Computed values

crystal & case & method & remark & result \\
\hline
scission of the Si-N bond of Si(NH$_{2}$)(OH)$_{2}$-NHSiH$_{3}$ (a Si3N4 model cluster) by H$_{2}$F$_{3}$⁻ in aqueous solution & with 3 extra explicit water molecules and 1 M etchant, via an associative route & PBE0-D3(BJ)/SMD//B3LYP-D4 & this method missed its lab check & Gibbs free energy of the reactant complex relative to the separated reactants at 25 °C -5.5 kJ/mol; G$_{rel}$ of the 1st TS (forming Si–F bond, 25 °C, zero at separated reactants) 18.3 kJ/mol; ΔG for forming the first intermediate, an adduct, from the separate reactants at 25 °C -34.2 kJ/mol; Gibbs free energy of the second transition state (H transfer) relative to the separated reactants at 25 °C -4.2 kJ/mol; relative Gibbs energy of the adduct INT2 (25 °C, separated reactants as zero) -28.1 kJ/mol; G$_{rel}$ of the 3rd TS (Si-N bond-breaking step, T = 25 °C, zero at isolated reactants) -1.3 kJ/mol \\
aqueous OH⁻-mediated cleavage of Si-O in SiF$_{3}$-OAl(OH)$_{3}$⁻, a cluster mimicking Al silicate & with 3 extra explicit water molecules and 1 M etchant, via an associative route & LC-ωPBE-D3(BJ)/SMD//B3LYP-D4 & this method missed its lab check; continuum solvation is poor at so high a charge; includes the metal's uptake of water; the metal may hold too few waters; forms with a further bridge, which can be much lower, were left out & Gibbs free energy of the reactant complex relative to the separated reactants at 25 °C 25.0 kJ/mol; ΔG for forming the first intermediate, an adduct, from the separate reactants at 25 °C 42.6 kJ/mol; relative Gibbs energy of the adduct INT2 (25 °C, separated reactants as zero) -37.3 kJ/mol; G(TS3, 2 H transfers) − ΣG(isolated reactants) at 25 °C 22.9 kJ/mol; ΔG(INT3, adduct) vs. separated reactants at 25 °C 7.9 kJ/mol; Gibbs free energy of TS4 (Si–O bond formation) relative to the separated reactants at 25 °C 33.2 kJ/mol \\
aqueous oxidation of the Si-Ge bond of SiH-Ge at a corner of a ten-atom cage cut from silicon and capped with H, as on a (111) face, with Si elsewhere (a cluster model of SiGe) by peracetic acid & oxidation by a one-step mechanism, 1 mol dm⁻³ etchant, 3 explicit water molecules added & PBE0-D3(BJ)/SMD//B3LYP-D4 & this method missed its lab check & Gibbs free energy of the reactant complex relative to the separated reactants at 25 °C 22.1 kJ/mol; ΔG‡ relative to separated reactants for Si-O bond formation, Ge-O bond formation, Si-Ge bond breaking, O-O bond breaking and H transfer, 25 °C 106.5 kJ/mol; ΔG(separated reactants → product complex) at 25 °C -357.3 kJ/mol \\
Si-O bond breaking by acid hydrolysis (H$_{3}$O⁺, aqueous) in the Si(OH)$_{2}$F-OSi(OH)$_{3}$ cluster model of SiO$_{2}$ & with 6 extra explicit water molecules and 1 M etchant, via an associative route & PBE0-D3(BJ)/SMD//B3LYP-D4 & this method missed its lab check; probably too high, as the hydronium must stay beside the bond & Gibbs free energy of the reactant complex relative to the separated reactants at 25 °C 1.1 kJ/mol; Gibbs energy of activation for TS1 measured from the separated reactants (Si-O formation and H transfer, 25 °C) 50.5 kJ/mol; ΔG for forming the first intermediate, an adduct, from the separate reactants at 25 °C 45.4 kJ/mol; Gibbs free energy of the second transition state (H transfer) relative to the separated reactants at 25 °C 55.6 kJ/mol; relative Gibbs energy of the adduct INT2 (25 °C, separated reactants as zero) 56.5 kJ/mol; G$_{rel}$ of the 3rd TS (Si-O bond-breaking step, T = 25 °C, zero at isolated reactants) 58.8 kJ/mol \\